Crystal; Symmetry; Case; Method; Remark; Result
ordered Sn0.4Ge0.6Te; No. 160; -; rVV10; -; formation energy -0.19 eV/atom
Al4CaO8Sr; No. 44; neutral oxygen monovacancy (V_{O}) (site 2 of 3), 42-atom supercell, referenced to the pure elements; DFT-LDA; doubtful: it includes the strain energy of another functional's geometry; formation energy 6.66 eV
FeMn2Ni4Pt; No. 65; -; WC; doubtful: it includes the strain energy of another functional's geometry; formation energy -0.07 eV/atom
AuIr2Ta2; No. 127; -; DFT (PBEsol); -; "density of states within about 0.4 eV of the Fermi level 0.597 states/eV per atom; shear modulus (Hill average) 70.93 GPa; Young's modulus (Hill average) 194.4 GPa; elastic constant C11 296.0 GPa; elastic constant C12 230.4 GPa; elastic constant C13 200.8 GPa"